DFT results

Formula, Symmetry, System, Theory, Remark, Formation enthalpy [eV]
Mg2SiGeO6, Cm, "neutral O monovacancy (site 6 of 6), supercell size: 30 atoms, reference: pure elements", DFT-PBE, doubtful: it includes the strain energy of another functional's geometry, 5.5
Si7C, C2/m, "neutral Si monovacancy (site 5 of 7), in the silicon-rich limit, using a cell of 32 atoms", PET-MAD-S 1.6 (machine-learned potential), -, 2.8
ZnSnN2, R3m, "neutral Sn-on-Zn antisite, supercell size: 28 atoms, reference: pure elements", DFT (LDA), doubtful: it includes the strain energy of another functional's geometry, 0.6
ScInAlN3, P3m1, "neutral In vacancy, 24-atom cell, from the pure elements", DFT (LDA), -, 4.5
LaYAl2O6, R32, "neutral Y-on-Al antisite, supercell size: 40 atoms, reference: pure elements", MACE-MPA-0+D3(BJ) (machine-learned potential), -, 1.7
SnSiO4, P21, "neutral Si monovacancy, supercell size: 24 atoms, reference: pure elements", DFT-PBE, -, 14.6
HfZrSSe3, P3m1, "neutral Hf monovacancy, supercell size: 24 atoms, reference: pure elements", PET-OMat-S+D3(BJ) (machine-learned potential), -, 7.1
TiPt2Se6, P-3m1, "neutral Pt monovacancy, supercell size: 36 atoms, reference: pure elements", PBE+D3(BJ), -, 3.1
Ge3Si, R3m, "neutral Ge interstitial, in the germanium-rich limit, using a cell of 28 atoms", PET-MAD-S 1.6 (machine-learned potential), -, 4.1
NbVN2, P-6, "neutral Nb-on-vanadium antisite (site 2 of 3), supercell size: 36 atoms, reference: pure elements", r²SCAN+D3(BJ)-ATM, -, 0.1
Ge5SiN8, I-4, "neutral N vacancy (next to 3 Ge), 28-atom cell, from the pure elements", MACE-MPA-0+D3(BJ) (machine-learned potential), -, 2.0
alpha-NaAlO2, -, "neutral Na-on-Al antisite, 28-atom supercell, +1.2% in-plane biaxial strain, (0001)-oriented in the ordered crystal's frame, pure-element reservoirs", RPBE, doubtful: it includes the strain energy of another functional's geometry, 8.1
cubic perovskite CsHgCl3, -, "neutral Hg monovacancy, supercell size: 40 atoms, reference: pure elements", AM05, -, 2.0
FeGa2Se4, P-42m, "neutral Se monovacancy, supercell size: 28 atoms, reference: pure elements", PET-OMat-S (machine-learned potential), -, 2.6
TaWAl6, P4/mmm, "neutral W-on-Ta antisite, 32-atom cell, from the pure elements", PET-MAD-S 1.6 (machine-learned potential), -, 0.6
Cu2InAlSe4, I-4, "neutral In monovacancy, supercell size: 32 atoms, reference: pure elements", PBE+D3, -, 2.6
YSc2Al3N6, Cm, "neutral Al monovacancy (6-fold site), supercell size: 24 atoms, reference: pure elements", revPBE, doubtful: it includes the strain energy of another functional's geometry, 5.1
Hf5ZrN6, P2/m, "neutral N interstitial, supercell size: 24 atoms, reference: pure elements", DFT-PBEsol, doubtful, 3.0
PtTe2, P-3m1, "neutral Te interstitial, in the platinum-rich limit, using a cell of 27 atoms", DFT-r2SCAN, -, 4.2
InGa2AlO6, R3, "neutral Ga-on-In antisite, supercell size: 40 atoms, reference: pure elements", WC, doubtful: it includes the strain energy of another functional's geometry, -0.9
Ga4AlAs5, Imm2, "neutral As monovacancy (next to 1 Al and 3 Ga), supercell size: 30 atoms, reference: pure elements", TPSS, doubtful: it includes the strain energy of another functional's geometry, 3.3
GaAlO3, P1, "neutral Al-on-Ga antisite (6-fold site), supercell size: 30 atoms, reference: pure elements", DFT-PBEsol, -, -3.0
Co2Ni2SiGe, Pm, "neutral Co-on-Ge antisite (next to 6 Co and 4 Ni), supercell size: 24 atoms, reference: pure elements", DFT-r2SCAN, doubtful: it includes the strain energy of another functional's geometry, 0.8
GeSi5N8, Pm, "neutral N vacancy (site 2 of 8), 28-atom cell, from the pure elements", DFT-PBEsol, -, 5.4